Computed values

- Ga3AlN4 (P-43m), under biaxial strain of -2% in the (001) plane: GGA-PBEsol density 5.553 g/cm³, mean distance to the nearest neighbour 1.903 Å, shortest distance from Ga to its first shell of neighbours 1.935 Å, longest distance from Ga to its first shell of neighbours 1.936 Å, strain normal to the (001) plane 2.114 %